We ran r2SCAN meta-GGA on Ca on AlP(110) and found that its interface energy E_int is -1.96 J m-2.
We ran r2SCAN meta-GGA on Rh deposited on Si(001) and found that its interface energy E_int is -3.94 J m-2.
When Bi deposited on In2AsP(001) is calculated with r2SCAN meta-GGA, the interface energy E_int is 0.521 J m-2.
When Ru deposited on CdSe(10-10) is calculated with r2SCAN meta-GGA, the interface energy E_int is 1.53 J m-2.
When Tl deposited on ZnS(110) is calculated with r2SCAN meta-GGA, the interface energy E_int is 0.405 J m-2.
When Al deposited on CdSe(000-1) is calculated with r2SCAN meta-GGA, the interface energy E_int is 0.284 J m-2.
When Re deposited on InGaP2(110) is calculated with r2SCAN meta-GGA, the interface energy E_int is 1.39 J m-2.
When Ba on BAs(110) is calculated with r2SCAN meta-GGA, the interface energy E_int is -1.11 J m-2.
We ran r2SCAN meta-GGA on Au deposited on CdTe(001) and found that its interface energy E_int is 0.688 J m-2.
When Ru2Si deposited on Ga2AsSb(110) is calculated with r2SCAN meta-GGA, the interface energy E_int is 1.02 J m-2.
When Zr5Si3 on CdS(0001) is calculated with r2SCAN meta-GGA, the interface energy E_int is -0.426 J m-2.
When Y deposited on BeTe(110) is calculated with r2SCAN meta-GGA, the interface energy E_int is -1.33 J m-2.
When Na deposited on AlAs(001) is calculated with r2SCAN meta-GGA, the interface energy E_int is -0.235 J m-2.
When PdIn on ZnS(001) is calculated with r2SCAN meta-GGA, the interface energy E_int is 0.817 J m-2.
When LaGe deposited on Si(110) is calculated with r2SCAN meta-GGA, the interface energy E_int is 0.406 J m-2.
We ran r2SCAN meta-GGA on BaSi6 on SiGe(110) and found that its interface energy E_int is 0.282 J m-2.
When WC deposited on BeTe(001) is calculated with r2SCAN meta-GGA, the interface energy E_int is 2.74 J m-2.
When Lu deposited on InP(001) is calculated with r2SCAN meta-GGA, the interface energy E_int is -2.76 J m-2.
When Yb3Ge5 deposited on Si(111) is calculated with r2SCAN meta-GGA, the interface energy E_int is 0.123 J m-2.
We ran r2SCAN meta-GGA on C49-TiSi2 on CdTe(110) and found that its interface energy E_int is 1.11 J m-2.
When PtGe deposited on Ge(110) is calculated with r2SCAN meta-GGA, the interface energy E_int is 0.667 J m-2.
When K deposited on BeTe(110) is calculated with r2SCAN meta-GGA, the interface energy E_int is -1.78 J m-2.
When Zr5Si3 deposited on GaAs(110) is calculated with r2SCAN meta-GGA, the interface energy E_int is 0.0218 J m-2.
When Hf2Si on Si(110) is calculated with r2SCAN meta-GGA, the interface energy E_int is 1.07 J m-2.
We ran r2SCAN meta-GGA on Sn deposited on InGaAs2(001) and found that its interface energy E_int is 0.455 J m-2.
When Mg deposited on BP(001) is calculated with r2SCAN meta-GGA, the interface energy E_int is 0.481 J m-2.
We ran r2SCAN meta-GGA on Lu5Si3 deposited on SiGe(001) and found that its interface energy E_int is 0.616 J m-2.
When Mg on Si(111) is calculated with r2SCAN meta-GGA, the interface energy E_int is 0.419 J m-2.
We ran r2SCAN meta-GGA on K deposited on BAs(001) and found that its interface energy E_int is -0.194 J m-2.
When Sc5Si3 on SiGe(110) is calculated with r2SCAN meta-GGA, the interface energy E_int is 0.542 J m-2.
We ran r2SCAN meta-GGA on Ni3Si deposited on SiGe(001) and found that its interface energy E_int is 1.04 J m-2.
We ran r2SCAN meta-GGA on Ti3SiC2 deposited on CdSe(10-10) and found that its interface energy E_int is -1.04 J m-2.